Simulation summary

| Compound | Space group | Case | Functional | Remark | Result |
|---|---|---|---|---|---|
| trigonal Pb₂SnSTe₂(11-20) | No. 156 | 8.8 Å thick | PBEsol | - | surface energy σ 0.31 J/m^2 |
| RhSbS₃ | - | Rh-site Ir (Ir_{Rh}) in a sheet, 1/8 substitution | optPBE-vdW | - | E_vac − E_VBM 5.26 eV |
| orthorhombic Sn₆PbGeSi₄ | No. 21 | - | PBEsol | doubtful: it relaxed to a cell whose proportions differ from the given one's by over 8% | enthalpy of formation 0.16 eV/atom |
| orthorhombic EuIn₂ | No. 74 | - | HSE06 | - | computed band gap 0.00 eV |